{"formula": "ordered Cd0.5Mg0.25Zn0.25Cl2", "case": "two-dimensional crystal", "xc": "DFT (PBE)", "CBM depth below vacuum [eV]": 3.82}
{"formula": "WMoS2Se2", "sg": "Pm", "case": "sheet, 2 layers", "xc": "PBE+D3(BJ)", "remark": "doubtful", "CBM depth below vacuum [eV]": 3.55}
{"formula": "SrBr2", "sg": "Pnma", "case": "(100) surface, 17.3 Å film", "xc": "DFT (PBE)", "CBM depth below vacuum [eV]": 2.34}
{"formula": "tetragonal PbSnO2", "sg": "P4/nmm, tetragonal", "case": "two-dimensional crystal, N = 2 layers", "xc": "PBE+D3(BJ)", "CBM depth below vacuum [eV]": 2.16}
{"formula": "monoclinic ordered W0.5Mo0.5STe", "sg": "Cm, monoclinic", "case": "two-dimensional crystal, thickness 1 layer", "xc": "DFT-LDA", "CBM depth below vacuum [eV]": 4.06}
{"formula": "3R-moly disulfide", "sg": "R3m, rhombohedral", "case": "two-dimensional crystal, N = 4 layers", "xc": "DFT (PBEsol)", "remark": "doubtful", "CBM depth below vacuum [eV]": 4.40, "experiment": "MoS2 (P63/mmc): electron affinity = 4 eV"}
{"formula": "orthorhombic GaVS4 (110)", "sg": "Cmcm, orthorhombic", "case": "5.6 Å slab", "xc": "DFT (PBEsol)", "CBM depth below vacuum [eV]": 3.80}
{"formula": "orthorhombic CdPdO2 (110)", "sg": "Pmna, orthorhombic", "case": "5.3 Å slab", "xc": "DFT-LDA", "CBM depth below vacuum [eV]": 4.88}
{"formula": "r-boron nitride", "sg": "R3m, rhombohedral", "case": "two-dimensional crystal, N = 2 layers", "xc": "MS2", "remark": "doubtful", "CBM depth below vacuum [eV]": 1.00, "experiment": "BN (cubic, F-43m): electron affinity = -0.3 eV"}
{"formula": "Cs2ZrF6", "sg": "P-3m1", "case": "(10-10) surface, 16.1 Å film", "xc": "HSE06@PBE", "CBM depth below vacuum [eV]": 0.54}
{"formula": "orthorhombic CdZn2S2Se (100)", "sg": "Imm2, orthorhombic", "case": "3.9 Å slab", "xc": "HSE06@PBE", "CBM depth below vacuum [eV]": 3.16}
{"formula": "trigonal ordered Hg0.25Cd0.5Zn0.25O (11-20)", "sg": "P3m1, trigonal", "case": "5.2 Å slab", "xc": "vdW-DF2", "CBM depth below vacuum [eV]": 4.81}